Task: estimate the LDA+U result for BaTiP₂O₈ in No. 164.
Answer: average electronic part of the relative permittivity 3.496, polarization-averaged long-wavelength refractive index 1.870 and refractive index difference ne − no -0.055

Q: What does r²SCAN+D3(BJ) give for yttrium scandium sulfide (YScS₄) in No. 2?
A: The average electronic part of the relative permittivity is 7.088 and the polarization-averaged long-wavelength refractive index is 2.662.

Task: estimate the PBEsol result for yttrium indium tungsten oxide (YInW₂O₈) in No. 164.
Answer: average electronic part of the relative permittivity 3.394, polarization-averaged long-wavelength refractive index 1.842 and refractive index difference ne − no -0.081

Q: What does r²SCAN+D3(BJ)-ATM give for MgScNO in No. 123 (remark: doubtful)?
A: The average electronic part of the relative permittivity is 6.205 and the polarization-averaged long-wavelength refractive index is 2.491.

Task: estimate the PBEsol result for Rb₂KAu₃Bi₂ intermetallic in No. 166 (remark: doubtful).
Answer: average electronic part of the relative permittivity 11.66 and polarization-averaged long-wavelength refractive index 3.415

Q: What does r²SCAN+D3(BJ) give for magnesium zinc oxide (Mg₃Zn₄O₇) in No. 160?
A: The average electronic part of the relative permittivity is 3.614 and the polarization-averaged long-wavelength refractive index is 1.901.

Q: What does PBEsol give for cesium rubidium indium bromide (CsRbInBr₅) in No. 47?
A: The average electronic part of the relative permittivity is 3.148 and the polarization-averaged long-wavelength refractive index is 1.774.

Q: What does r2SCAN give for Rb2KNaPt2C4 in Cm (remark: doubtful)?
A: The average electronic part of the relative permittivity is 7.496 and the polarization-averaged long-wavelength refractive index is 2.738.